InAuS3 (C2/c) | r²SCAN | reciprocal of the direction-averaged inverse hole effective mass: 1.713 mₑ
Mo4SSe7 (P3m1), ε_biax = +1% in the (0001) plane, all other strains zero | LDA | reciprocal of the direction-averaged inverse hole effective mass: 0.955 mₑ
defect chalcopyrite CdGa2Se4 (I-4), +4.5% biaxial strain in the (001) plane, other dimensions held | GGA-PBEsol | reciprocal of the direction-averaged inverse hole effective mass: 0.541 mₑ | strain energy per atom: 21.92 meV atom⁻¹ | average in-plane stress (σ_xx + σ_yy)/2 (tensile > 0): 2.811 GPa
AlB5N6 (P-62m), -4.5% [1-100] uniaxial strain | GFN1-xTB (tight binding) (remark: doubtful) | reciprocal of the direction-averaged inverse hole effective mass: 1.034 mₑ
Ba3ZrPb2O9 (P-3m1) | GGA-PBE | reciprocal of the direction-averaged inverse hole effective mass: 1.156 mₑ
silicon(IV) oxide (C2), -2% [010] uniaxial strain | GGA-PBEsol (remark: doubtful) | reciprocal of the direction-averaged inverse hole effective mass: 4.574 mₑ
In2GaP3 (P3m1), +1.5% uniaxial strain along [0001] | GGA-PBEsol | reciprocal of the direction-averaged inverse hole effective mass: 0.130 mₑ | strain energy per atom: 2.014 meV atom⁻¹ | applied uniaxial stress (σ > 0 for tension): 1.824 GPa
Ga3Al3As2Sb4 (Cm), (100)-plane biaxial strain: -2.4% | r²SCAN | reciprocal of the direction-averaged inverse hole effective mass: 0.204 mₑ | strain energy per atom: 13.32 meV atom⁻¹ | average in-plane stress (σ_xx + σ_yy)/2 (tensile > 0): -3.365 GPa